Simulation summary

An O atom (bonded to H and C, and to Al of the surface; donating an H bond to O) of intact adsorbed MeOH on bare α-Al2O3(1-102) (coverage 0.82 per nm²) was studied in r²SCAN on r²SCAN+rVV10 geometries, where its O Bader charge (ground state) equals -1.32 e, its Bader charge on O in the core-hole state, including the charge of the hole equals -0.79 e and its number of electrons gained by the adsorbate on core-hole formation from Bader analysis, which overestimates the charge transfer equals 0.18.
Within r2SCAN meta-GGA, a defect pair of N replacing O and Ta replacing Zr in baddeleyite (ZrO2) (defect charge 0, O site with CN = 4, host d(O–Zr) = 2.15–2.27 Å) is found to have an O Bader charge (one atom, 4.7 Å from the defect center) of -1.30 e.